First-principles data

With DFT (r2SCAN), we obtain for Zr₃Pt₂Si₄ in C2/m, no. 12 (ε_biax = +1.5% in the (010) plane) a longest distance from Pt to its first shell of neighbours of 2.619 Å and a strain normal to the (010) plane of -1.517 %.

With DFT (r2SCAN), we obtain for D0a NbPt₃ (ε_biax = -1% in the (100) plane) a longest distance from Pt to its first shell of neighbours of 2.827 Å and a strain normal to the (100) plane of 0.872 %.

Calculations on TaPtSi in Pnma, no. 62 (ε_biax = +0.75% in the (001) plane) with DFT (r2SCAN) yield a longest distance from Pt to its first shell of neighbours of 2.516 Å and a strain normal to the (001) plane of -0.721 %.

With DFT (r2SCAN), we obtain for LaPtAu₂ in C2/c, no. 15 (at a pressure of 3 GPa) a longest distance from Pt to its first shell of neighbours of 3.084 Å and a change in volume of -2.465 %.

Calculations on Pt₂Ni₃Al₅ in P2/m, no. 10 (uniaxially strained by -2.4% along [001]) with DFT (r2SCAN) yield a longest distance from Pt to its first shell of neighbours of 3.070 Å and a mean transverse strain of 1.085 %.

With DFT (r2SCAN), we obtain for Ir₄Pt₆Ni₂CuAu₃ in P1, no. 1 a longest distance from Pt to its first shell of neighbours of 2.967 Å.

Calculations on V₃PtB₄ in Pmmm, no. 47 with DFT (r2SCAN) yield a longest distance from Pt to its first shell of neighbours of 2.281 Å.

With DFT (r2SCAN), we obtain for Ca₂PtRhSi₂ in P2₁/m, no. 11 (ε_biax = -0.75% in the (001) plane) a longest distance from Pt to its first shell of neighbours of 3.156 Å and a strain normal to the (001) plane of 0.531 %.